Simulation summary

α-cristobalite SiO2(101) with 4.9 Q³ silanols/nm², Al atom (in C2H8AlHfO3; bonded to 2 O and 2 C) of the adsorbed product of the step Hf-O-H* + AlMe3 → Hf-O-AlMe2* + CH4 (earlier: HfCl4 binds at O-H and loses Cl as HCl, then H2O replaces the grafted group's Cl with OH, releasing HCl (three times)), areal coverage of 0.61 per square nanometer by r²SCAN ΔSCF on r²SCAN+rVV10 geometries (remark: not checked against measurements; the product may have lower forms) → core-level Al 2p3/2 binding-energy shift (relative to Al bonded to 3 C in gaseous AlMe3) -0.51 eV, initial-state part of the Al 2p3/2 shift (relative to Al bonded to 3 C in gaseous AlMe3) 0.25 eV, final-state (screening) part of the Al 2p3/2 shift (relative to Al bonded to 3 C in gaseous AlMe3) -0.76 eV